Computed values

Q: What does r²SCAN give for tetragonal sodium gallate (No. 122)?
A: The ρ is 4.04 g/cm³ and the cohesive energy of the solid is 4.45 eV atom⁻¹.
In experiments on NaGaO2 (β-NaFeO2 type, Pna21), the density is 3.91 g/cm³.

Q: What does GGA-PBE give for orthorhombic TiReB (No. 63)?
A: The ρ is 11.46 g/cm³, the formation energy with respect to competing phases is 9 meV atom⁻¹, the cohesive energy of the solid is 7.16 eV atom⁻¹ and the electronic density of states at the Fermi level N(EF) is 0.32 per eV per atom.

Q: What does vdW-DF3-opt2 give for monoclinic RaBiO2Br (No. 12)?
A: The ρ is 7.50 g/cm³ and the formation energy with respect to competing phases is 36 meV atom⁻¹.

Q: What does GGA-PBE give for CsIF6 (Cmcm)?
A: The ρ is 2.07 g/cm³, the formation energy with respect to competing phases is 14 meV atom⁻¹ and the cohesive energy of the solid is 3.07 eV atom⁻¹.